First-principles data

Compound; Space group; Functional; Result
PdScP; #11; DFT-HSE06; calculated band gap 0.00 eV
BaCuCmS3; Cmcm; DFT-r2SCAN; magnitude of the Cm spin magnetic moment with spin-orbit coupling 6.47 Bohr magnetons
CsKRhCl6; P312; r2SCAN+rVV10 shifted to the HSE06 gap; "calculated onset–gap separation (E_onset − E_gap) 0.05 eV; E_onset (direct absorption, α = 10/μm) 2.27 eV; direct absorption coefficient at 589 nm 0.82 per μm; maximum theoretical PV efficiency for a 0.5-micrometer-thick absorber (direct absorption only) 21.0 %"
Mg2Pd8Pt3; P-1; DFT-r2SCAN; "Pd 4d partial density of states at the Fermi level per eV per Pd atom 1.31; Pt 5d partial density of states at the Fermi level per eV per Pt atom 1.46"
LaTlSe2; #194; DFT-HSE06; calculated band gap 2.20 eV
LiBiI4; P2/m; r2SCAN+rVV10; "elastic constant C44 6.6 GPa; elastic constant C55 4.1 GPa; elastic constant C66 10.6 GPa; elastic constant C15 1.2 GPa; elastic constant C25 -1.3 GPa; elastic constant C35 -0.7 GPa"
InY2Ge2; #127; DFT-r2SCAN; "Ge-site Vzz -11.2 ×10²¹ V/m²; η of the EFG at Ge 0.16; magnitude of CQ(Ge) 53.3 MHz; position of the highest-frequency peak in the germanium NQR spectrum 8.86 MHz"
Ni16Mn6Si7; #225; DFT-r2SCAN; "per-atom electron population of the occupied Mn(3d) states 5.5; occupied Mn 3d band center relative to the Fermi level -3.11 eV; per-atom electron population of the occupied Ni(3d) states 8.9; occupied Ni 3d band center relative to the Fermi level -2.31 eV; per-atom electron population of the occupied Si(3p) states 3.3; occupied Si 3p band center relative to the Fermi level -4.65 eV"
Sn4Pb3S8; #12; r2SCAN+rVV10; "per-atom electron population of the occupied Pb(6s) states 1.9; occupied Pb 6s band center relative to the Fermi level -7.79 eV; per-atom electron population of the occupied Pb(6p) states 1.5; per-atom electron population of the occupied Sn(5s) states 1.7; occupied Sn 5s band center relative to the Fermi level -6.48 eV; per-atom electron population of the occupied Sn(5p) states 1.7"
Ti2SeS3; #6; r2SCAN+rVV10; "small-sphere absorption in water over the 400–700 nm range 16 μm²/μm³; small-sphere absorption in water over the 700–1350 nm range 3.5 μm²/μm³"
CrCoS3; #11; DFT-r2SCAN; "average Bader volume per Co atom 9.2 Å3; average Bader volume per Cr atom 9.6 Å3; average Bader volume per S atom 20.9 Å3"
C14H12N4; #2; r2SCAN+rVV10; "energy above hull (E_hull) 212 meV/atom; E_coh 5.15 eV per atom; density ρ 1.38 g/cc"